Calculated properties

With r2SCAN meta-GGA, we obtain for the (110) surface of Cu2CdSiTeSe3 (space group Cm) (terminated by a half-occupied layer of Cd, with Se beneath, from the bulk band edges) an ionization energy of 5.01 eV.

With HSE06 hybrid DFT, we obtain for the complex formed by substitutional magnesium on the aluminum site and substitutional magnesium on the aluminum site in alpha-alumina (space group R-3c) (remark: another spin is within 0.1 eV) a net spin moment (charge +1) of 3 μB.